orthorhombic Pt₃Zn₁₀O₁₆ [Pmmm]; hybrid DFT (HSE06); calculated bandgap: 2.87 eV